Computed values

cubic PbMn7O12 / r²SCAN+U / modulus of rigidity (G) 72.7 GPa / modulus of elasticity in tension 194 GPa / Poisson ratio (ν) 0.33 / crystal density 6.30 g/cc / inverse volume compressibility 196 GPa / Ranganathan–Ostoja-Starzewski anisotropy index 0.00
Li2PtF6 (space group P42/mnm) / r2SCAN / modulus of rigidity (G) 27.1 GPa / modulus of elasticity in tension 70.2 GPa / Poisson ratio (ν) 0.29 / crystal density 5.50 g/cc / inverse volume compressibility 56.8 GPa / Ranganathan–Ostoja-Starzewski anisotropy index 1.8 [measured: Li2PtF6 (Na2SnF6 type, P21/c): density = 5.41 g/cm³ (X-ray)]